Compound & Case & Theory & Remark & Result \\
\hline
4-atom Au cluster on the TiN(111) surface terminated with a monolayer of O substituting for the next N layer & lowest form found, unreacted with the surface & DFT (PBEsol) & the same calculation in r2SCAN+rVV10 missed its lab check; rests on an intact structure that is metastable against reacting with the surface; an idealized termination & binding energy per atom against isolated adatoms (positive if bound) 1.54 eV; energy to detach one atom as an isolated adatom 1.68 eV; energy per atom relative to the bulk metal 1.66 eV; binding energy per atom against free atoms (positive if bound) 2.08 eV; energy to split into adsorbed clusters of 2 and 2 atoms 1.44 eV \\
Ag_5 cluster on the clean α-Al$_{2}$O$_{3}$(0001) surface & lowest form found, unreacted with the surface & rev-vdW-DF2 & the same calculation in r2SCAN+rVV10 missed its lab check; the flat form isn't level & binding energy per atom against isolated adatoms (positive if bound) 1.15 eV; energy to detach one atom as an isolated adatom 1.12 eV; energy per atom relative to the bulk metal 0.96 eV; binding energy per atom against free atoms (positive if bound) 1.81 eV; energy to split into adsorbed clusters of 3 and 2 atoms 1.06 eV \\
a 3-atom Bi cluster on Si(100)-(2×1), with one H on each dimer atom & lowest form found, unreacted with the surface & DFT (PBEsol) & the same calculation in r2SCAN+rVV10 missed its lab check; rests on an intact structure that is metastable against reacting with the surface & binding energy per atom against isolated adatoms (positive if bound) 1.55 eV; energy to detach one atom as an isolated adatom 2.20 eV; binding energy per atom against free atoms (positive if bound) 1.98 eV \\
Cu(111)-supported Ti6 cluster & lowest form found, unreacted with the surface & r2SCAN+rVV10 & this method missed its lab check; a larger cell may hold a lower, longer shape & binding energy per atom against isolated adatoms (positive if bound) 0.56 eV; energy to detach one atom as an isolated adatom 0.77 eV; energy per atom relative to the bulk metal 0.91 eV; binding energy per atom against free atoms (positive if bound) 3.96 eV; energy to split into adsorbed clusters of 4 and 2 atoms 1.22 eV; energy to split into adsorbed clusters of 3 and 3 atoms 0.75 eV \\
a 6-atom Pd cluster on α-cristobalite SiO2(101) with 4.9 single silanols per nm² & lowest form found, unreacted with the surface & rev-vdW-DF2 & the same calculation in r2SCAN+rVV10 missed its lab check; may include a change of the surface itself & binding energy per atom against isolated adatoms (positive if bound) 1.06 eV; energy to detach one atom as an isolated adatom 1.55 eV; energy per atom relative to the bulk metal 1.81 eV; binding energy per atom against free atoms (positive if bound) 2.21 eV; energy to split into adsorbed clusters of 4 and 2 atoms 2.42 eV \\
a 2-atom Zn cluster on bare monoclinic HfO2(-111) & lowest form found, unreacted with the surface & r2SCAN+rVV10 & this method missed its lab check & binding energy per atom against isolated adatoms (positive if bound) 0.07 eV; energy to detach one atom as an isolated adatom 0.13 eV; energy per atom relative to the bulk metal 1.08 eV; binding energy per atom against free atoms (positive if bound) 0.60 eV \\
2-atom Ta cluster on bare θ-TaN(0001), ending in Ta & lowest form found, unreacted with the surface & r2SCAN+rVV10 & this method missed its lab check; the program warned about an electronic state; the slab's magnetism may be an artefact & binding energy per atom against isolated adatoms (positive if bound) 0.33 eV; energy to detach one atom as an isolated adatom 0.65 eV; energy per atom relative to the bulk metal 0.93 eV; binding energy per atom against free atoms (positive if bound) 7.38 eV \\